First-principles data

At the DFT (r2SCAN) level, Pd12Sn3Ta in Im-3m, cubic shows a formation energy per atom of -0.49 eV/atom. According to r²SCANh, CGe11N16 in Pm, monoclinic has a formation energy per atom of -0.04 eV/atom. At the r²SCAN+U level, CrNa2O4 in Cmcm, orthorhombic shows a formation energy per atom of -2.00 eV/atom. In experiments on CrNa2O4 (Cmcm), the formation enthalpy is -1342.2 kJ/mol, or -1.9873 eV/atom (298 K). At the r²SCANh level, Ga26N27Pb in Fm-3m, cubic shows a formation energy per atom of -0.11 eV/atom. At the r²SCAN+rVV10 level, LiSn4Tc in I4/mcm, tetragonal shows a formation energy per atom of -0.14 eV/atom. According to DFT (r2SCAN), Er2Ir3Mn in P63/mmc, hexagonal has a formation energy per atom of -0.88 eV/atom. At the PBE0 level, La2Si3O9 in P63/m shows a formation energy per atom of -3.25 eV/atom. According to r²SCAN+rVV10, Ni3SeTe in P21/m, monoclinic has a formation energy per atom of -0.17 eV/atom. According to DFT (r2SCAN), MnFe2B4 in Immm has a formation energy per atom of -0.27 eV/atom. According to DFT (r2SCAN), CoGe4Y2 in Amm2, orthorhombic has a formation energy per atom of -0.65 eV/atom. According to r²SCAN+rVV10, InSb2Te4 in R-3m, rhombohedral has a formation energy per atom of -0.19 eV/atom. At the DFT (r2SCAN) level, Ho2InNi2 in P4/mbm, tetragonal shows a formation energy per atom of -0.55 eV/atom. At the HSEsol level, Br40Hg7SrTl24 in I-4m2, tetragonal shows a formation energy per atom of -0.83 eV/atom. According to DFT (r2SCAN), CsTe3YZn in Cmcm, orthorhombic has a formation energy per atom of -1.32 eV/atom. According to r²SCAN+rVV10, BaO8P2Zr in P-3m1, trigonal has a formation energy per atom of -3.11 eV/atom. According to DFT (r2SCAN), Sr5In2Al3Sn in P-6m2 has a formation energy per atom of -0.50 eV/atom.